First-principles data

Ba1 O2 Pb1 (Cc) by r2SCAN+rVV10 → magnetic moment per atom 0.0 μ_B/atom
Be1 Ca1 Mg1 N2 (P21/c) by DFT-r2SCAN → magnetic moment per atom 0.0 μ_B/atom
barium zirconium oxide (Imma) by DFT-r2SCAN → magnetic moment per atom 0.0 μ_B/atom
TeO2 (P62) by DFT-r2SCAN → magnetic moment per atom 0.0 μ_B/atom
BaSiO2(OH)2 (Fdd2) by DFT-r2SCAN → magnetic moment per atom 0.0 μ_B/atom
La1 Si1 Zn1 (P63/mmc) by DFT-PBE → magnetic moment per atom 0.0 μ_B/atom
Cd1 Ni2 Pt2 (I4/mmm) by DFT-r2SCAN → magnetic moment per atom 0.0 μ_B/atom
Ga1 Ir1 Mg1 (Fdd2) by DFT-r2SCAN → magnetic moment per atom 0.0 μ_B/atom
Ge1 Na1 O4 Rh1 (Pnma) by DFT-r2SCAN → magnetic moment per atom 0.0 μ_B/atom
Ag1 Au1 Eu2 Sb2 (P-6m2) by DFT-r2SCAN → magnetic moment per atom 2.3 μ_B/atom
B1 C3 N3 Sr2 (Cm) by r2SCAN+rVV10 → magnetic moment per atom 0.0 μ_B/atom
Cd1 Cl4 Zn1 (P2/c) by r2SCAN+rVV10 → magnetic moment per atom 0.0 μ_B/atom
Ga7 Ni9 (Pm-3m) by DFT-r2SCAN → magnetic moment per atom 0.0 μ_B/atom
Bi2 Te1 (P-3m1) by DFT-PBE → magnetic moment per atom 0.0 μ_B/atom
yttrium triiodide (P63/mcm) by r2SCAN+rVV10 → magnetic moment per atom 0.0 μ_B/atom
As1 H6 Li1 O6 (P31c) by r2SCAN+rVV10 → magnetic moment per atom 0.0 μ_B/atom
Cl2 K4 Mn1 Te2 (P42/mmc) by r2SCAN+rVV10 → magnetic moment per atom 0.0 μ_B/atom
magnesium monosulfide (R3m) by DFT-r2SCAN → magnetic moment per atom 0.0 μ_B/atom
K1 Mo1 O6 W1 (F-43m) by DFT-PBE → magnetic moment per atom 0.0 μ_B/atom
Cl2 Ge1 Y2 (R-3m) by r2SCAN+rVV10 → magnetic moment per atom 0.0 μ_B/atom
Mo1 Ni1 P1 (P-62m) by DFT-r2SCAN → magnetic moment per atom 0.0 μ_B/atom
Sb2 Si1 Zn1 (I-42d) by DFT-HSE06 → magnetic moment per atom 0.0 μ_B/atom
Ca1 F6 Hg2 (P-62m) by r2SCAN+rVV10 → magnetic moment per atom 0.0 μ_B/atom
Pb2MgTeO6 (R3) by r2SCANh → magnetic moment per atom 0.0 μ_B/atom
Cu1 Ga1 Se4 Zn2 (I-4) by r2SCANh → magnetic moment per atom 0.0 μ_B/atom
O11 Sr7 V2 (I4/mmm) by r2SCAN+U (remark: the magnetic order is undecided) → magnetic moment per atom 0.0 μ_B/atom
La3Ni (Pnma) by DFT-r2SCAN → magnetic moment per atom 0.1 μ_B/atom
rubidium indium selenide (C2/c) by r2SCAN+rVV10 → magnetic moment per atom 0.0 μ_B/atom
Hf2 Pd3 (I4/mmm) by DFT-r2SCAN → magnetic moment per atom 0.0 μ_B/atom
Mn2(OH)F3 (Pm) by r2SCAN+U+rVV10 → magnetic moment per atom 0.0 μ_B/atom
K2MgCr2O8·2H2O (P-1) by r2SCAN+rVV10 → magnetic moment per atom 0.0 μ_B/atom
As1 Cu2 Li1 Se4 (I-4) by r2SCAN+rVV10 → magnetic moment per atom 0.0 μ_B/atom